Calculated properties

compound; case; functional; remark; result
gaseous cyclo[C(C(CH3)2)CHCHC(CH2)CHCH]; -; PBE0-D3(BJ); -; "dipole moment 1.60 D; HOMO energy -5.47 eV; computed HOMO-LUMO gap 3.90 eV; zero-point energy 495.4 kJ/mol; standard entropy at 298 K 396 J/(mol K)"
an isolated pair of neutral S and Lu atoms; lowest electronic state found, positive if the Lu end is positive; scalar-relativistic r²SCAN; -; dipole moment (2 Å apart) 5.11 D
gaseous InH2Me; name: dihydrido(methyl)indium; ωB97M-V without VV10//ωB97X-D3(BJ); -; dipole moment 0.64 D
gaseous B(CH2Ph)Cl2; -; PBE0-D3(BJ); -; "dipole moment 1.34 D; HOMO energy -7.14 eV; computed HOMO-LUMO gap 5.65 eV; zero-point energy 330.6 kJ/mol; standard entropy at 298 K 403 J/(mol K); harmonic wavenumber of the strongest infrared band 981 cm-1"
gaseous HfCpF3; name: (cyclopentadienyl)trifluorohafnium; ωB97M-V without VV10//ωB97X-D3(BJ); -; dipole moment 3.57 D
isolated neutral Fe–Sr diatomic system; lowest electronic state found, positive when Sr carries the partial positive charge; scalar-relativistic r²SCAN; -; "dipole moment (0.25 Å apart) 4.72 D; dipole moment (0.3 Å apart) 3.02 D; dipole moment (0.35 Å apart) 1.71 D; dipole moment (0.4 Å apart) 3.02 D; dipole moment (0.45 Å apart) 2.57 D; dipole moment (0.5 Å apart) 0.30 D"
gaseous Si(NHSiMe3); name: (trimethylsilylamido)silicon; ωB97M-V without VV10//ωB97X-D3(BJ); -; dipole moment 2.02 D
gaseous HfH(CH3O)(MeCp)2; -; ωB97X-D3(BJ); -; dipole moment 2.37 D
gaseous IrH(C2H4)(SiH3)(acac); acac: acetylacetonate; ωB97X-D3(BJ); -; dipole moment 3.88 D
isolated neutral Ne–Sb diatomic system; lowest electronic state found, positive when Sb carries the partial positive charge; scalar-relativistic r²SCAN; -; "dipole moment (0.5 Å apart) 1.56 D; dipole moment (0.6 Å apart) 1.93 D; dipole moment (0.7 Å apart) -0.18 D; dipole moment (0.8 Å apart) -3.42 D; dipole moment (0.9 Å apart) -4.45 D; dipole moment (1 Å apart) -3.97 D"
gaseous TiCl4; from the crystal with space group P21/c, 4 formula units per primitive cell; rev-vdW-DF2; -; "dipole moment 0.00 D; lowest harmonic wavenumber 110 cm-1; mean Ti-Cl bond length 2.179 Å"
gaseous Fe(C8H7F3NOS)2(OtBu) (C8H7F3NOS has SMILES Cc1nc(C=C([O-])C(F)(F)F)sc1C); from the crystal with space group P-1, 2 formula units per primitive cell; rev-vdW-DF2; -; "dipole moment 2.73 D; mean Fe-O bond length 1.905 Å; mean Fe-N bond length 2.179 Å"
gaseous In(nPr)3; -; PBE0-D3(BJ); -; "dipole moment 0.22 D; HOMO energy -6.38 eV; computed HOMO-LUMO gap 5.60 eV; zero-point energy 730.9 kJ/mol; standard entropy at 298 K 523 J/(mol K); harmonic wavenumber of the strongest infrared band 3089 cm-1"
gaseous MnF3; name: manganese trifluoride; ωB97M-V without VV10//ωB97X-D3(BJ); -; dipole moment 1.41 D
gaseous As(NEt2)3; -; PBE0-D3(BJ); -; "dipole moment 0.50 D; HOMO energy -5.53 eV; computed HOMO-LUMO gap 5.31 eV; zero-point energy 1098.5 kJ/mol; standard entropy at 298 K 643 J/(mol K); harmonic wavenumber of the strongest infrared band 3122 cm-1"
gaseous IrCp(CO)(py); name: carbonyl(cyclopentadienyl)(pyridine)iridium; ωB97M-V without VV10//ωB97X-D3(BJ); -; dipole moment 5.53 D
isolated neutral Rh–I diatomic system; lowest electronic state found, positive when I carries the partial positive charge; scalar-relativistic r²SCAN; -; "dipole moment (1.4 Å apart) -0.33 D; dipole moment (1.5 Å apart) -0.65 D; dipole moment (1.6 Å apart) -0.85 D; dipole moment (1.8 Å apart) -1.13 D; dipole moment (2 Å apart) -1.56 D; dipole moment (2.2 Å apart) -2.83 D"
gaseous TiF4(C2H4); name: (ethylene)tetrafluorotitanium; ωB97M-V without VV10//ωB97X-D3(BJ); -; dipole moment 2.19 D
isolated neutral Ba–Hf diatomic system; lowest electronic state found, positive when Hf carries the partial positive charge; scalar-relativistic r²SCAN; -; dipole moment (2.6 Å apart) -5.96 D
gaseous RuH(NH2)(tmm)(CO)2; tmm: trimethylenemethane; ωB97X-D3(BJ); a species has a lower, rearranged form; dipole moment 1.53 D
gaseous SiMe3Et; -; PBE0-D3(BJ); -; "dipole moment 0.08 D; HOMO energy -7.80 eV; computed HOMO-LUMO gap 7.56 eV; zero-point energy 462.2 kJ/mol; standard entropy at 298 K 405 J/(mol K); harmonic wavenumber of the strongest infrared band 852 cm-1"
isolated neutral Ne–Nb diatomic system; lowest electronic state found, positive when Nb carries the partial positive charge; scalar-relativistic r²SCAN; -; "dipole moment (1.8 Å apart) -1.76 D; dipole moment (2 Å apart) -1.40 D; dipole moment (2.2 Å apart) -1.16 D; dipole moment (2.4 Å apart) -0.96 D; dipole moment (2.6 Å apart) -0.77 D"
gaseous Ru(C5Me5)(CO)2Cl; from the crystal with space group P21/c, 4 formula units per primitive cell; rev-vdW-DF2; -; "dipole moment 7.49 D; mean Ru-Cl bond length 2.406 Å; mean Ru-C bond length 2.151 Å"
gaseous AlCl(OH)2; -; PBE0-D3(BJ); -; "dipole moment 1.71 D; HOMO energy -9.29 eV; computed HOMO-LUMO gap 8.18 eV; zero-point energy 76.9 kJ/mol; standard entropy at 298 K 319 J/(mol K); harmonic wavenumber of the strongest infrared band 648 cm-1"